Simulation summary

Crystal, Symmetry, System, Method, Remark, Result, experimental value
RhNi₂Al₃, C2/m, -, GGA-PBEsol, -, average DOS within approximately ±0.4 eV of the Fermi level 0.461 states/eV per atom, -
Fe4AsP, P4mm, "Zn substituting for As, 12.5% Zn", GGA-PBE, not the ground state, average DOS within approximately ±0.4 eV of the Fermi level 0.979 states/eV per atom; spin polarization around the Fermi energy -58.52 %; net spin magnetisation per cell 50.22 μ_B; maximum spin magnetic moment on a single atom 2.393 μ_B, -
Sr₂TiMoO₆, I4/m, "V_{O}⁰ defect (site 1 of 2), 30-atom supercell", DFT-LDA, -, average DOS within approximately ±0.4 eV of the Fermi level 0.390 states/eV per atom, -
cubic Laves phase Au₂Bi, -, -, r2SCAN meta-GGA, doubtful, average DOS within approximately ±0.4 eV of the Fermi level 0.217 states/eV per atom, -
ordered Hf₀.₂₅Ti₁.₇₅N, Amm2, -, GGA-PBEsol, -, average DOS within approximately ±0.4 eV of the Fermi level 0.499 states/eV per atom, -
TiPtS₄, P-3m1, -, DFT-LDA, -, average DOS within approximately ±0.4 eV of the Fermi level 0.232 states/eV per atom, -
SrIn₂, Cmcm, -, GGA-PBE, -, average DOS within approximately ±0.4 eV of the Fermi level 0.193 states/eV per atom, -
V₂H, I4₁/amd, -, r2SCAN meta-GGA, -, average DOS within approximately ±0.4 eV of the Fermi level 0.655 states/eV per atom, -
Sn₂Si₆C₇Ge, P3m1, "V_{Si}⁰ defect (site 1 of 6), 48-atom supercell", r2SCAN meta-GGA, -, average DOS within approximately ±0.4 eV of the Fermi level 0.172 states/eV per atom, -
PtTe₂, P-3m1, "Hᵢ⁰ defect, 27-atom supercell", PBE+D3(BJ), -, average DOS within approximately ±0.4 eV of the Fermi level 0.392 states/eV per atom, -
Ru₃RhAl₄, Im-3m, "Cu_{Rh} defect, substituted fraction x = 1/4", GGA-PBEsol, -, average DOS within approximately ±0.4 eV of the Fermi level 0.645 states/eV per atom, -
In₂GaAlSe₆, R3, -, GGA-PBEsol, doubtful, average DOS within approximately ±0.4 eV of the Fermi level 0.025 states/eV per atom, -
Ti₅Ge₃, P6₃/mcm, "Geᵢ⁰ defect, 32-atom supercell", GGA-PBE, -, average DOS within approximately ±0.4 eV of the Fermi level 0.673 states/eV per atom, -
Al3InSb4, Pm-3m, -, GGA-PBEsol, doubtful, average DOS within approximately ±0.4 eV of the Fermi level 0.511 states/eV per atom, -
Nb2W2S5Te2Se, Pm, -, r²SCAN+D3(BJ), "doubtful: the average over energy may be far from the value at the Fermi level itself, and can even change the other way", average DOS within approximately ±0.4 eV of the Fermi level 0.347 states/eV per atom, -
CdZn₅, P-6m2, -, revPBE+D3(BJ), -, average DOS within approximately ±0.4 eV of the Fermi level 0.268 states/eV per atom, -
delta-Pd₂Al₃, -, "Al_{Pd}⁰ defect, 30-atom supercell", GGA-PBE, -, average DOS within approximately ±0.4 eV of the Fermi level 0.222 states/eV per atom, -
Ir₃Al, Pm-3m, "Al_{Ir}⁰ defect, 32-atom supercell", LDA (VWN), -, average DOS within approximately ±0.4 eV of the Fermi level 0.931 states/eV per atom, -
Hf3ZnN, Cmcm, -, GGA-PBE, -, average DOS within approximately ±0.4 eV of the Fermi level 0.595 states/eV per atom, -
Pt, Fm-3m, "neutral Pt interstitial, 27-atom cell", r2SCAN meta-GGA, -, average DOS within approximately ±0.4 eV of the Fermi level 1.310 states/eV per atom, -
PtNi3Si4, Pm, "neutral Pt-on-Ni antisite (site 3 of 3), 32-atom cell", GGA-PBEsol, -, average DOS within approximately ±0.4 eV of the Fermi level 0.273 states/eV per atom, -
B2 PdMn, Pm-3m, -, LAK, -, average DOS within approximately ±0.4 eV of the Fermi level 0.386 states/eV per atom; spin polarization around the Fermi energy -38.30 %; maximum spin magnetic moment on a single atom 4.108 μ_B, "PdMn (CuAuI type, P4/mmm): ordered moment = 4.4 μB (for Mn, 298 K, neutron diffraction)"
Hf2ZrNb2S10, P1, -, r2SCAN meta-GGA, -, average DOS within approximately ±0.4 eV of the Fermi level 0.297 states/eV per atom, -
WGe2, I4/mmm, "neutral H interstitial, 27-atom cell", GGA-PBE, -, average DOS within approximately ±0.4 eV of the Fermi level 0.248 states/eV per atom, -